Calculated properties

PBE+D3(BJ) gives GeSSe [P3m1] (-0.5% uniaxial strain along [1-100]) an energy relative to the unstrained structure of 0.180 meV/atom and a stress along the uniaxial loading direction (positive for tension) of -0.445 GPa. MACE-MPA-0 (machine-learned potential) gives rhombohedral NiMn2SnO6 (nickel manganese tin oxide) [R3, #146] (-1.5% isotropic strain within the (0001) plane) an energy relative to the unstrained structure of 5.228 meV/atom and an average in-plane stress (σ_xx + σ_yy)/2 (tensile > 0) of -5.128 GPa. GFN1-xTB (tight binding) predicts that Al5P3As2 [R3m] (+1% uniaxial strain along [0001]) has an energy relative to the unstrained structure of 0.761 meV/atom and a stress along the uniaxial loading direction (positive for tension) of 1.128 GPa. DFT-PBEsol predicts that orthorhombic ordered Ta0.5Nb0.5P [Imm2, #44] (uniaxial [100] strain of +1%) has an energy relative to the unstrained structure of 1.033 meV/atom and a stress along the uniaxial loading direction (positive for tension) of 2.215 GPa. DFT-PBEsol predicts that monoclinic Rb4PdPtC4 (rubidium palladium platinum carbide) [C2/m, #12] (shear strain of +4.5% between the [010] and [100] directions) has an energy relative to the unstrained structure of 1.586 meV/atom and a shear component of the stress tensor of 0.446 GPa. GFN1-xTB (tight binding) gives δ′-dititanium nitride (-2.4% biaxial (001) strain at constant perpendicular cell length) an energy relative to the unstrained structure of 18.43 meV/atom and an average in-plane stress (σ_xx + σ_yy)/2 (tensile > 0) of -11.66 GPa. PET-MAD-S 1.6 (machine-learned potential) predicts that trigonal Al3 As1 P2 [P3m1, #156] (+0.75% isotropic strain within the (10-10) plane) has an energy relative to the unstrained structure of 1.265 meV/atom and an average in-plane stress (σ_xx + σ_yy)/2 (tensile > 0) of 1.201 GPa. MEAM (force field) gives L10 CuNi (uniaxial [100] strain of +2%) an energy relative to the unstrained structure of 2.515 meV/atom and a stress along the uniaxial loading direction (positive for tension) of 3.410 GPa. PET-OMat-S (machine-learned potential) gives Ti2SiGe [Pmmm] (+1% biaxial strain in the (001) plane) an energy relative to the unstrained structure of 2.402 meV/atom and an average in-plane stress (σ_xx + σ_yy)/2 (tensile > 0) of 2.421 GPa. SevenNet-l3i5 (machine-learned potential) gives tetragonal PZT 50/50 (Pb2ZrTiO6) [P4mm, #99] (+1.6% isotropic strain within the (001) plane) an energy relative to the unstrained structure of 2.144 meV/atom and an average in-plane stress (σ_xx + σ_yy)/2 (tensile > 0) of 1.668 GPa. PET-OMat-S (machine-learned potential) predicts that ideal beta-cristobalite germanium dioxide (+2% isotropic strain within the (110) plane) has an energy relative to the unstrained structure of 8.905 meV/atom and an average in-plane stress (σ_xx + σ_yy)/2 (tensile > 0) of 3.336 GPa. PET-MAD-S 1.6 (machine-learned potential) gives Zr3Al3C5 [P63/mmc] (-1% biaxial strain in the (0001) plane) an energy relative to the unstrained structure of 3.557 meV/atom and an average in-plane stress (σ_xx + σ_yy)/2 (tensile > 0) of -4.709 GPa.